cadmium mercury telluride (CdHgTe2) [R3m, rhombohedral], neutral Cd vacancy, supercell size: 28 atoms; GGA-PBE; calculated energy gap between occupied and unoccupied states 0.000 eV
magnesium zinc oxide (MgZn4O5) [R3m, rhombohedral], substitutional Ga impurity at the Zn site (site 3 of 4), 1-in-12 replacement; GGA-PBE; calculated largest Eg near the Fermi energy 0.632 eV; calculated energy gap between occupied and unoccupied states 0.000 eV; vs lab value: Zn0.8Mg0.2O (alloy, wurtzite, P63mc): optical gap = 3.75 eV (film, 300 K, nominal composition, Mg fraction 0.1725 by EDX, Tauc plot of absorption)
Sn2SSe(100) slab [Pmn21, orthorhombic], slab thickness = 6.2 Å; GGA-PBEsol; surface energy γ 0.46 J m-2
lithium tantalum niobium oxide (Li2TaNbO6) [R3, rhombohedral], neutral Li vacancy (site 2 of 2), vs. pure elements, 40 atoms/cell; GGA-PBEsol; formation energy 5.16 eV
yttrium niobium oxide (YNbO4) [P2/c, monoclinic], substitutional Ca impurity at the Y site, 1-in-4 replacement; PET-OMat-S (machine-learned potential); substitution energy E_sub 3.64 eV
SnGeSe4, neutral Ge vacancy in a sheet, 36-atom cell; GGA-PBE; thickness between the outermost atoms 3.418 Å; mean outward relaxation of the nearest neighbours around the defect -0.288 Å; maximum host-atom displacement Δr_max 2.305 Å
indium silver oxide (InAg3O2) [R-3m, rhombohedral], substitutional Ni impurity at the In site, 1-in-4 replacement; GGA-PBE; density of states N(E) averaged over approximately EF ± 0.4 eV 0.223 states/eV per atom; degree of spin polarisation around EF -53.93 %; total spin moment per cell 0.676 Bohr magnetons; maximum spin magnetic moment on a single atom 0.576 Bohr magnetons
Mo2SeTe3 [P3m1], Cl substituting for Te (site 3 of 3), 1 in 12; rev-vdW-DF2; a-axis lattice constant 3.450 Å; lattice constant c 13.81 Å; mean dopant–neighbour distance over the 3 closest atoms 2.480 Å; change in cell volume per atom -1.266 %